DFT results

Nb2CAs MAX phase by r²SCAN0 → second-order elastic constant C33 429 GPa, second-order elastic constant C44 193 GPa, second-order elastic constant C66 139 GPa
Fe2MnGa in Fm-3m by HSE06+D3 → spin moment per Fe atom 3.06 Bohr magnetons, spin moment per Mn atom 3.98 Bohr magnetons